Simulation summary

## monoclinic (P21/c) Hf0.5Zr0.5O2 with Be on 3.12% of the cation sites and compensating vacancies on 1.56% of the O sites, clamped to the polar phase's (001) plane at 0% biaxial strain, in its own lowest orientation, one quasi-random Zr16Hf15BeO63 cell
LDA results
remark: not checked against measurements
minimum pseudocubic lattice parameter: 4.995 angstrom
intermediate pseudocubic lattice parameter: 5.191 angstrom
longest pseudocubic lattice constant: 5.224 angstrom

## Mn-doped tetragonal (P42/nmc) HfO₂ with Mn on 9.38% of cation sites and compensating vacancies on 4.69% of O sites, zero external stress, random alloy modelled by one Hf₂₉Mn₃O₆₁ SQS
r²SCAN results
remark: not checked against measurements; the tetragonal cell is distorted, and is tetragonal only on average
minimum pseudocubic lattice parameter: 5.083 angstrom
intermediate pseudocubic lattice parameter: 5.092 angstrom
longest pseudocubic lattice constant: 5.092 angstrom

## monoclinic (P21/c) Hf0.5Zr0.5O2 with S on 3.12% of the anion sites, stress-free, one quasi-random Hf16Zr16O62S2 cell
r²SCAN+rVV10 results
remark: not checked against measurements
minimum pseudocubic lattice parameter: 5.126 angstrom
intermediate pseudocubic lattice parameter: 5.229 angstrom
longest pseudocubic lattice constant: 5.263 angstrom

## Er-doped tetragonal (P42/nmc) ZrO₂ with Er on 6.25% of cation sites and compensating vacancies on 1.56% of O sites, on a (001) polar-phase template at +2% epitaxial strain, in its own energetically favored orientation, one Zr₃₀Er₂O₆₃ quasirandom configuration
r²SCAN+rVV10 results
remark: not checked against measurements; the tetragonal cell is distorted, and is tetragonal only on average
minimum pseudocubic lattice parameter: 5.096 angstrom
intermediate pseudocubic lattice parameter: 5.177 angstrom
longest pseudocubic lattice constant: 5.385 angstrom

## HfO₂, tetragonal, S.G. P42/nmc, 12.5% of cation sites occupied by Ti, on a (001) polar-phase template at 0% epitaxial strain, in its own energetically favored orientation, one Hf₂₈Ti₄O₆₄ quasirandom configuration
LDA results
remark: not checked against measurements; the tetragonal cell is distorted, and is tetragonal only on average
minimum pseudocubic lattice parameter: 4.937 angstrom
intermediate pseudocubic lattice parameter: 5.011 angstrom
longest pseudocubic lattice constant: 5.156 angstrom

## P21/c HfO₂ with N substituting on 6.25% of anion sites, charge-balanced by O vacancies at 3.12% site concentration, relaxed lattice, Hf₃₂O₅₈N₄ simulation cell
GGA-PBEsol results
remark: not checked against measurements
minimum pseudocubic lattice parameter: 5.117 angstrom
intermediate pseudocubic lattice parameter: 5.169 angstrom
longest pseudocubic lattice constant: 5.285 angstrom

## Bi-doped monoclinic Hf₀.₅Zr₀.₅O₂ (P21/c) with Bi on 18.8% of cation sites and charge-compensating vacancies on 4.69% of O sites, zero external stress, random alloy modelled by one Hf₁₃Zr₁₃Bi₆O₆₁ SQS
LDA results
remark: not checked against measurements
minimum pseudocubic lattice parameter: 5.168 angstrom
intermediate pseudocubic lattice parameter: 5.187 angstrom
longest pseudocubic lattice constant: 5.350 angstrom

## tetragonal (P42/nmc) ZrO2 with Be on 3.12% of the cation sites and compensating vacancies on 1.56% of the O sites, clamped to the polar phase's (111) plane at +2% biaxial strain, in its own lowest orientation, one quasi-random Zr31BeO63 cell
GGA-PBEsol results
remark: not checked against measurements; the tetragonal cell is distorted, and is tetragonal only on average
minimum pseudocubic lattice parameter: 5.099 angstrom
intermediate pseudocubic lattice parameter: 5.102 angstrom
longest pseudocubic lattice constant: 5.214 angstrom

## Sr-doped tetragonal (P42/nmc) HfO₂ with Sr on 6.25% of cation sites and compensating vacancies on 3.12% of O sites, on a (111) polar-phase template at 0% epitaxial strain, in its own energetically favored orientation, one Hf₃₀Sr₂O₆₂ quasirandom configuration
r²SCAN+rVV10 results
remark: not checked against measurements; the tetragonal cell is distorted, and is tetragonal only on average
minimum pseudocubic lattice parameter: 5.097 angstrom
intermediate pseudocubic lattice parameter: 5.123 angstrom
longest pseudocubic lattice constant: 5.156 angstrom

## P42/nmc ZrO₂ containing 3.12 cation% Si and non-compensating O vacancies on 3.12% of the O sublattice, zero external stress, random alloy modelled by one Zr₃₁SiO₆₂ SQS
r²SCAN results
remark: not checked against measurements
minimum pseudocubic lattice parameter: 5.080 angstrom
intermediate pseudocubic lattice parameter: 5.081 angstrom
longest pseudocubic lattice constant: 5.194 angstrom

## Cd-doped monoclinic HfO₂ (P21/c) with Cd on 6.25% of cation sites and charge-compensating vacancies on 3.12% of O sites, zero external stress, random alloy modelled by one Hf₃₀Cd₂O₆₂ SQS
r²SCAN+rVV10 results
remark: not checked against measurements
minimum pseudocubic lattice parameter: 5.117 angstrom
intermediate pseudocubic lattice parameter: 5.161 angstrom
longest pseudocubic lattice constant: 5.296 angstrom

## tetragonal (P42/nmc) Hf0.5Zr0.5O2 with Ga on 6.25% of the cation sites and compensating vacancies on 1.56% of the O sites, clamped to the polar phase's (001) plane at -3% biaxial strain, in its own lowest orientation, one quasi-random Hf15Zr15Ga2O63 cell
r²SCAN results
remark: not checked against measurements; the tetragonal cell has distorted in this method
minimum pseudocubic lattice parameter: 4.887 angstrom
intermediate pseudocubic lattice parameter: 5.106 angstrom
longest pseudocubic lattice constant: 5.288 angstrom

## Ge-substituted Pbca Hf₀.₅Zr₀.₅O₂ (antipolar orthorhombic), Ge/(all cations) = 6.25%, on a (001) polar-phase template at -1% epitaxial strain, in its own energetically favored orientation, one Hf₁₅Zr₁₅Ge₂O₆₄ quasirandom configuration
LDA results
remark: not checked against measurements
minimum pseudocubic lattice parameter: 4.927 angstrom
intermediate pseudocubic lattice parameter: 5.017 angstrom
longest pseudocubic lattice constant: 5.162 angstrom

## HfO₂ (Pbcn, SG 60) with cerium at 3.12% of cation sites, zero external stress, random alloy modelled by one Hf₃₁CeO₆₄ SQS
r²SCAN results
minimum pseudocubic lattice parameter: 4.923 angstrom
intermediate pseudocubic lattice parameter: 5.232 angstrom
longest pseudocubic lattice constant: 5.741 angstrom

## polar o-ZrO₂ with 3.12% of the cations replaced by Ca and 1.56% of the O sites left vacant as compensation, on a (111) polar-phase template at 0% epitaxial strain, in its own energetically favored orientation, one Zr₃₁CaO₆₃ quasirandom configuration
GGA-PBEsol results
remark: not checked against measurements
minimum pseudocubic lattice parameter: 5.057 angstrom
intermediate pseudocubic lattice parameter: 5.090 angstrom
longest pseudocubic lattice constant: 5.258 angstrom

## Gd-doped monoclinic Hf₀.₅Zr₀.₅O₂ (P21/c) with Gd on 6.25% of cation sites and charge-compensating vacancies on 1.56% of O sites, on a (001) polar-phase template at -1% epitaxial strain, in its own energetically favored orientation, one Hf₁₅Zr₁₅Gd₂O₆₃ quasirandom configuration
r²SCAN results
remark: not checked against measurements
minimum pseudocubic lattice parameter: 5.020 angstrom
intermediate pseudocubic lattice parameter: 5.231 angstrom
longest pseudocubic lattice constant: 5.373 angstrom

## Sc-doped monoclinic Hf₀.₅Zr₀.₅O₂ (P21/c) with Sc on 6.25% of cation sites and charge-compensating vacancies on 1.56% of O sites, on a (001) polar-phase template at -3% epitaxial strain, in its own energetically favored orientation, one Hf₁₅Zr₁₅Sc₂O₆₃ quasirandom configuration
r²SCAN+rVV10 results
remark: not checked against measurements
minimum pseudocubic lattice parameter: 4.889 angstrom
intermediate pseudocubic lattice parameter: 5.084 angstrom
longest pseudocubic lattice constant: 5.400 angstrom

## Ge-substituted Pbca ZrO₂ (antipolar orthorhombic), Ge/(all cations) = 18.8%, zero external stress, random alloy modelled by one Zr₂₆Ge₆O₆₄ SQS
r²SCAN+rVV10 results
remark: not checked against measurements
minimum pseudocubic lattice parameter: 5.011 angstrom
intermediate pseudocubic lattice parameter: 5.080 angstrom
longest pseudocubic lattice constant: 5.173 angstrom

## Lu-doped tetragonal (P42/nmc) Hf₀.₅Zr₀.₅O₂ with Lu on 6.25% of cation sites and compensating vacancies on 1.56% of O sites, on a (111) polar-phase template at -2% epitaxial strain, in its own energetically favored orientation, one Hf₁₅Zr₁₅Lu₂O₆₃ quasirandom configuration
r²SCAN results
remark: not checked against measurements; the tetragonal cell is distorted, and is tetragonal only on average
minimum pseudocubic lattice parameter: 5.091 angstrom
intermediate pseudocubic lattice parameter: 5.092 angstrom
longest pseudocubic lattice constant: 5.221 angstrom

## antipolar orthorhombic (Pbca) ZrO2 with Y on 6.25% of the cation sites and compensating vacancies on 1.56% of the O sites, with the dopants filling adjacent cation planes in turn, normal to the polar phase's b axis, relaxed lattice, Zr₃₀Y₂O₆₃ simulation cell
r²SCAN results
minimum pseudocubic lattice parameter: 5.063 angstrom
intermediate pseudocubic lattice parameter: 5.125 angstrom
longest pseudocubic lattice constant: 5.282 angstrom

## polar orthorhombic HfO₂ (space group Pca2₁), in-plane cell vectors of the polar phase's (111) plane scaled by +1% biaxial strain, own orientation of lowest energy
GGA-PBEsol results
remark: not checked against measurements
minimum pseudocubic lattice parameter: 5.038 angstrom
intermediate pseudocubic lattice parameter: 5.057 angstrom
longest pseudocubic lattice constant: 5.253 angstrom

## Mg-doped tetragonal (P42/nmc) Hf₀.₅Zr₀.₅O₂ with Mg on 3.12% of cation sites and compensating vacancies on 1.56% of O sites, on a (111) polar-phase template at +1% epitaxial strain, in its own energetically favored orientation, one Zr₁₆Hf₁₅MgO₆₃ quasirandom configuration
r²SCAN+rVV10 results
remark: not checked against measurements; the tetragonal cell is distorted, and is tetragonal only on average
minimum pseudocubic lattice parameter: 5.071 angstrom
intermediate pseudocubic lattice parameter: 5.085 angstrom
longest pseudocubic lattice constant: 5.189 angstrom

## Ba-doped tetragonal (P42/nmc) HfO₂ with Ba on 6.25% of cation sites and compensating vacancies on 3.12% of O sites, zero external stress, random alloy modelled by one Hf₃₀Ba₂O₆₂ SQS
r²SCAN results
remark: not checked against measurements; the tetragonal cell is distorted, and is tetragonal only on average
minimum pseudocubic lattice parameter: 5.108 angstrom
intermediate pseudocubic lattice parameter: 5.135 angstrom
longest pseudocubic lattice constant: 5.205 angstrom

## La-doped tetragonal (P42/nmc) Hf₀.₅Zr₀.₅O₂ with La on 12.5% of cation sites and compensating vacancies on 3.12% of O sites, on a (111) polar-phase template at -2% epitaxial strain, in its own energetically favored orientation, one Hf₁₄Zr₁₄La₄O₆₂ quasirandom configuration
GGA-PBEsol results
remark: not checked against measurements; the tetragonal cell is distorted, and is tetragonal only on average
minimum pseudocubic lattice parameter: 5.138 angstrom
intermediate pseudocubic lattice parameter: 5.149 angstrom
longest pseudocubic lattice constant: 5.156 angstrom